Computed values

When gallium replacing zirconium (Ga(Zr)) in monoclinic ZrO2 (charge 0, spin 1/2, about C1 symmetry, nucleus: Zr with 7 O at 2.05 to 2.29 Å, 2.29 Å from the atom with the most spin) is calculated with DD-PBE0 on HSE06 geometries (remark: a lower, rearranged state exists; the isotropic part lacks core polarization), the axial ⁹¹Zr hyperfine coupling b (A∥ = a + 2b) is 0.55 MHz.